compound	system	theory	remark	result
substrate-free ZrO₂ film 8 cation layers thick, cut parallel to the (101) plane of the non-polar Pbcn crystal	indexed on a 5.0 × 5.6 × 5.2 Å cell, bare	r2SCAN+rVV10	not checked against measurements; the Pbcn crystal isn't quite a minimum; the film left that phase as it relaxed, and what it became depends on the search	average bond length in cation layer 1 from the surface (averaged over both surfaces) 2.136 angstrom; average bond length in cation layer 2 from the surface (averaged over both surfaces) 2.155 angstrom; average bond length in cation layer 3 from the surface (averaged over both surfaces) 2.127 angstrom; average bond length in cation layer 4 from the surface (averaged over both surfaces) 2.135 angstrom
freestanding (010)-oriented Hf₀.₅Zr₀.₅O₂ thin film 6 cation layers thick, cut from the ferroelectric orthorhombic Pca2_1 phase	polar axis c, Hf and Zr in alternate planes, with 2 HCl taken up on each face per 27 Å² cell	r2SCAN+rVV10	not checked against measurements	average bond length in cation layer 1 from the surface (averaged over both surfaces) 2.216 angstrom; average bond length in cation layer 2 from the surface (averaged over both surfaces) 2.138 angstrom; average bond length in cation layer 3 from the surface (averaged over both surfaces) 2.141 angstrom
free-standing HfO₂ slab (parent phase: monoclinic P21/c, orientation: (1̄01), cation layers: 4)	bare	r2SCAN+rVV10	not checked against measurements; the film left that phase as it relaxed, and what it became depends on the search	average bond length in cation layer 1 from the surface (averaged over both surfaces) 2.042 angstrom; average bond length in cation layer 2 from the surface (averaged over both surfaces) 2.151 angstrom
freestanding anatase-phase (I41/amd) TiO₂ nanosheet with (001) faces and 6 cation layers	2×2 cell, with 1 H2O taken up on each face per 57 Å² cell	r2SCAN+rVV10	not checked against measurements	average bond length in cation layer 1 from the surface (averaged over both surfaces) 1.873 angstrom; average bond length in cation layer 2 from the surface (averaged over both surfaces) 1.944 angstrom; average bond length in cation layer 3 from the surface (averaged over both surfaces) 1.945 angstrom
a free-standing (10-10) film of 12 cation layers cut from α (corundum, R-3c) Al2O3	indexed on a 4.8 × 4.8 × 13.0 Å cell, with 2 × (O added as a peroxide) on each face per 62 Å² cell	r2SCAN+rVV10	not checked against measurements	average bond length in cation layer 1 from the surface (averaged over both surfaces) 1.804 angstrom; average bond length in cation layer 2 from the surface (averaged over both surfaces) 1.882 angstrom; average bond length in cation layer 3 from the surface (averaged over both surfaces) 1.893 angstrom; average bond length in cation layer 4 from the surface (averaged over both surfaces) 1.899 angstrom; average bond length in cation layer 5 from the surface (averaged over both surfaces) 1.899 angstrom; average bond length in cation layer 6 from the surface (averaged over both surfaces) 1.898 angstrom
free-standing (01-11) film of 6 cation layers cut from hexagonal (P-3m1) La2O3	indexed on a 3.9 × 3.9 × 6.1 Å cell, at -2% biaxial strain, bare	r2SCAN+rVV10	not checked against measurements	average bond length in cation layer 1 from the surface (averaged over both surfaces) 2.408 angstrom; average bond length in cation layer 2 from the surface (averaged over both surfaces) 2.440 angstrom; average bond length in cation layer 3 from the surface (averaged over both surfaces) 2.439 angstrom
free-standing wurtzite (P6_3mc) ZnO(0001) slab with 6 cation layers	2×2 cell, with 2 × (F⁻ added on the positive face and H⁺ added on the negative face) per 36 Å² cell	r2SCAN+rVV10	not checked against measurements	bond length averaged over cation layer 1 counting inward from the face toward which the polarization points 2.020 angstrom; bond length averaged over cation layer 2 counting inward from the face toward which the polarization points 1.975 angstrom; bond length averaged over cation layer 3 counting inward from the face toward which the polarization points 1.972 angstrom; bond length averaged over cation layer 4 counting inward from the face toward which the polarization points 1.971 angstrom; bond length averaged over cation layer 5 counting inward from the face toward which the polarization points 1.972 angstrom; bond length averaged over cation layer 6 counting inward from the face toward which the polarization points 1.956 angstrom